DFT results

compound & symmetry & case & theory & remark & site spin magnetisation (Voronoi-cell integration) [electrons] \\
\hline
monoclinic HfO$_{2}$ & P2$_{1}$/c & Ta$_{\mathrm{Hf}}$–Mg$_{\mathrm{Hf}}$, charge 0, spin 1/2, about C1 symmetry, nucleus: Ta with 7 O at 1.88 to 2.27 Å, part of the defect, 3.72 Å from the atom with the most spin & DD-PBE0 on HSE06 geometries & this charge is never the stable one & -0.001 \\
4H-SiC & - & Cd$_{\mathrm{Si}}$, 4H polytype, charge 0, spin 1, on the hexagonal site of Si, about Cs symmetry, nucleus: Si with 4 C at 1.83 to 1.90 Å, 1.83 Å from the atom with the most spin, mean of 2 alike & r²SCAN on HSE06 geometries & - & -0.001 \\
Si & - & Se$_{\mathrm{Si}}$–In$_{\mathrm{Si}}$, charge 0, spin 1/2, about C3v symmetry, nucleus: Si with 4 Si at 2.36 Å, 3.71 Å from the atom with the most spin, mean of 6 alike & PBEsol on HSE06 geometries & probably depends on the cell's size & 0.013 \\
ordered Hf$_{0.5}$Zr$_{0.5}$O$_{2}$ & Pc & W$_{\mathrm{Hf}}$–Sr$_{\mathrm{Hf}}$, polar orthorhombic phase, Hf and Zr in alternate (001) planes, charge -2, spin 1, about C1 symmetry, nucleus: Hf with 7 O at 2.04 to 2.25 Å, 3.49 Å from the atom with the most spin & PBEsol on HSE06 geometries & - & 0.006 \\